zirconium aluminum oxide Zr₃AlO (No. 63), neutral Al self-interstitial, supercell size: 30 atoms by EV93 => density of states N(E) averaged over approximately EF ± 0.4 eV 0.596 states/eV per atom